Calculated properties

W(110) [Pm-3n]/AgAlTe2(110) [I-42d] interface by r2SCAN+rVV10 with HSE06 band edges (remark: this method failed a lab check: a barrier's change between two metals on one substrate) → electron barrier 1.26 eV, hole barrier 0.70 eV
Ga2AsSb(001)–Au3In interface by r2SCAN with HSE06 band edges (remark: this method failed its lab check) → electron barrier 0.19 eV, hole barrier 0.22 eV
GaP(110)–ZrVSi interface by r2SCAN with HSE06 band edges (remark: this method failed its lab check) → electron barrier 1.20 eV, hole barrier 1.03 eV
NiSb(0001) [P6_3/mmc]/CdSe(11-20) [P6_3mc] interface by r2SCAN+rVV10 with HSE06 band edges (remark: this method failed a lab check: a barrier's change between two metals on one substrate) → electron barrier 0.00 eV, hole barrier 1.46 eV
amorphous Al0.7Er0.3O1.5 on GaAs by r2SCAN with hybrid band edges (remark: a learned potential made the glass; this method failed its lab check; 4f levels left out) → electron barrier 2.06 eV, hole barrier 3.333 eV
α-Ga2O3(11-20)–OsB2 interface by r2SCAN with HSE06 band edges (remark: this method failed its lab check) → electron barrier 0.73 eV, hole barrier 3.89 eV
PtSn2(111) [Fm-3m]/InGaP2(100) [P-4m2] [zincblende (110)] interface by r2SCAN+rVV10 with HSE06 band edges (remark: this method failed a lab check: a barrier's change between two metals on one substrate) → electron barrier 1.10 eV, hole barrier 0.68 eV
WB2(0001) [P6_3/mmc]/InGaO3(0001) [P6_3/mmc] interface by r2SCAN+rVV10 with HSE06 band edges (remark: this method failed a lab check: a barrier's change between two metals on one substrate) → electron barrier -0.18 eV, hole barrier 3.48 eV
Ca(100) [Fm-3m]/CaHI(001) [P4/nmm] interface by r2SCAN+rVV10 with HSE06 band edges (remark: this method failed a lab check: a barrier's change between two metals on one substrate) → electron barrier 0.18 eV, hole barrier 3.73 eV
Fm-3m VN(100) on P4/nmm NdOBr(001) by r2SCAN+rVV10 with HSE06 band edges (remark: this method failed a lab check: a barrier's change between two metals on one substrate; 4f levels left out) → electron barrier 1.29 eV, hole barrier 4.20 eV
Os(0001)/LiAlO2(100) (γ-LiAlO2 type) interface by r2SCAN+rVV10 with HSE06 band edges → electron barrier 2.78 eV
MoSe2 monolayer in contact with IrTe2 by r2SCAN+rVV10 with HSE06 band edges (remark: this method failed a lab check: a barrier's change between two contacts, against spectra) → electron barrier 0.973 eV, hole barrier 0.832 eV